formula  system  method  remark  energy change on reactant adsorption (adsorbed minus separated) [eV]
α-cristobalite SiO2(101) with 4.9 single silanols per nm²  reaction O-AlMe(OiPr)* + H2O → O-AlMe(OH)* + iPrOH (co-reactant's ligand exchange; following O-H* + AlMe2(OiPr) → O-AlMe(OiPr)* + CH4; the grafted Al is bonded to one O and one OH of the surface), 1.63 nm² cell  r2SCAN+rVV10  not checked against measurements; includes a rearrangement of the surface  -1.04